DFT results

formula	system	method	remark	Δ‡G at 80 °C (greatest increase from the reactants or any preceding local minimum) [kJ mol⁻¹]	log10 of the Eyring rate constant per bond (s⁻¹) at 80 °C and 1 M etchant
aqueous cleavage of the Sn-O bond of Sn(OH)3-OGa(OH)2(H2O) (a cluster model of an oxide of In, Ga, Zn or Sn, such as IGZO or ITO) by oxalic acid	3 further explicit waters, etchant at 1 mol/L, a path on which the metal first binds the new group	ωB97M-V/SMD//B3LYP-D4	this method missed its lab check; the change with temperature is unreliable; the metal has fewer neighbors than in many solids, so may react far more easily than its film; the metal may hold too few waters; ωB97M-V's barriers on metals are below measured ones; forms with a further bridge, which can be much lower, were left out	56.9	4.4
aqueous Hf(OH)2F-OHf(OH)3 + OH⁻ reaction (Hf–O cleavage, HfO2 cluster model)	3 further explicit waters, etchant at 1 mol/L, hydrolysis	ωB97M-V/SMD//B3LYP-D4	this method missed its lab check; the change with temperature is unreliable; the metal has fewer neighbors than in many solids, so may react far more easily than its film; the metal may hold too few waters; ωB97M-V's barriers on metals are below measured ones; forms with a further bridge, which can be much lower, were left out	57.7	4.3